{"formula": "the reaction CH3C(CH2)OH* → CH3C(CH2)O* + H* on Pt(111)", "xc": "harmonic transition-state theory on optB88-vdW//rev-vdW-DF2", "remark": "the same calculation in rev-vdW-DF2 missed its lab check on barriers", "log10 of the forward rate coefficient in s⁻¹ at 200 °C": 6.8, "log10 of the forward rate coefficient in s⁻¹ at 300 °C": 7.8, "log10 of the forward rate coefficient in s⁻¹ at 400 °C": 8.5, "300 °C reverse rate constant per site at unit coverages, log10(k/s⁻¹)": 7.2, "log10 of the reactive sticking coefficient at 300 °C": 0.0}
{"formula": "amorphous In-Ga oxide (In:Ga = 1:2)", "case": "O atom (bonded to 3 Ga; 3.90 Å from the defect) at an O vacancy with two H 3.5 and 4.1 Å away (charge 0; as two H on metals; the missing O was bonded to 1 In and 2 Ga; the metals nearest to the vacant site are Ga at 2.0 Å, In at 2.0 Å, Ga at 2.3 Å, In at 3.0 Å and In at 3.5 Å)", "xc": "HSE06 on r²SCAN geometries", "remark": "such values missed their lab check; a learned potential made the glass", "nuclear quadrupole coupling constant C_Q of ¹⁷O [MHz]": 6.78}
{"formula": "Rh", "sg": "Fm-3m", "case": "cleavage through a sheet of Ag on Rh sites in the (111) plane, 1 Ag per 4 primitive in-plane unit cells (planar density 4.0 × 10¹⁴ cm⁻²), electrically neutral cell, fracture plane between layers initially 2.19 Å apart", "xc": "r²SCAN", "remark": "r2SCAN probably overstates the clean faces' magnetism", "ideal work of separation (rigid, fully separated) [J/m²]": 4.053}
{"formula": "Ti(N(CH3)2)4/SiH3Cl thermal ALD of TiSi on the Si-terminated TiSi(210) surface (axes b < c < a)", "case": "doses: 10 Pa for 2 s then 100 Pa for 10 s, with 5 s purges", "xc": "a mean-field microkinetic model on optB88-vdW//rev-vdW-DF2 (worse than guessing on published processes)", "remark": "this model missed its lab check; growth from the precursor alone may be false; the model has no sink for the precursor's carbon, so any that stays limits growth; saturation is unsure, as dense layers rebuild the surface; no growth of TiSi, with solid SiC favoured; that may be false, as this functional puts deposition too far uphill; the precursor alone deposits more if its residues can form a compound", "net growth per cycle (GPC) of Si at 400 °C [atoms/nm²]": 0.00, "net growth per cycle (GPC) of Ti at 400 °C [atoms/nm²]": 0.00}
{"formula": "Zn–Te bond cleavage in Zn(OH)(H2O)2-TeH (a cluster model of ZnTe) by HBr in aqueous solution", "case": "microsolvated by 3 additional H2O, c(preassociated etchant) = 1 mol/L, entering ligand first adds to the metal center", "xc": "ωB97M-V/SMD//B3LYP-D4", "remark": "this method missed its lab check; includes the metal's uptake of water; the metal may hold too few waters", "ΔGRC relative to isolated reactants (T = 25 °C) [kJ mol⁻¹]": -59.1, "ΔG of TS1 for Zn-Br bond formation at 25 °C with respect to the separate reactants [kJ mol⁻¹]": -48.0, "free energy at 25 °C of the intermediate with the bond unbroken and a new non-aqua ligand on the metal centre, relative to the isolated reactants [kJ mol⁻¹]": -76.5, "Gibbs free energy of TS2 (Zn–Te bond cleavage) relative to the separated reactants at 25 °C [kJ mol⁻¹]": -32.4, "relative Gibbs energy of the post-reaction complex (25 °C, separated reactants as zero) [kJ mol⁻¹]": -42.8}
{"formula": "substitutional Sc on the Zn site at the 180° domain wall lying in the (21-30) plane of wurtzite ZnO", "case": "array of kinks spaced 2.5 cells apart on an IDB*, wall moves as the kinks move, defect of charge +1, wall area 89 Å²/defect", "xc": "r²SCAN+rVV10", "remark": "not checked against measurements; uncorrected for its images' field, which can attract the wall", "Eb to the domain wall (positive if attractive) [eV]": 0.062, "absolute difference in defect energy between the two domains [eV]": 0.000}
{"formula": "amorphous In-Zn oxide (In:Zn = 5:1)", "case": "In atom (bonded to 5 O; 2.34 Å from the defect) at an O vacancy (charge 0; the missing O was bonded to 3 In; nearest metals In at 2.3 Å, In at 2.3 Å, In at 2.4 Å, In at 2.8 Å and In at 3.2 Å)", "xc": "LAK on r²SCAN geometries", "remark": "such values missed their lab check, which had only other elements; a learned potential made the glass", "¹¹⁵In NMR quadrupolar coupling parameter C_Q [MHz]": 180}
{"formula": "α-quartz SiO2", "sg": "P3221", "case": "Hf on Si's site next to interstitial Cu, charge 0, spin 1/2, about C1 symmetry, nucleus: Cu with 2 O at 2.14 to 2.17 Å and 1 Hf at 2.61 Å, part of the defect and with the most spin", "xc": "DD-PBE0 on HSE06 geometries", "remark": "transition-metal guests' couplings missed their lab check; this charge is never the stable one; the orbital term is left out, and may be large", "axial hyperfine parameter b of copper-63 (A∥ = a_iso + 2b) [MHz]": 31.3}